{"compound": "MnAs2", "space_group": "Pa-3", "system": "(100) surface", "method": "DFT-r2SCAN", "work function [eV]": 5.14}
{"compound": "Hf3B4N", "space_group": "P63/mmc", "system": "(10-10) surface", "method": "DFT-r2SCAN", "work function [eV]": 3.47}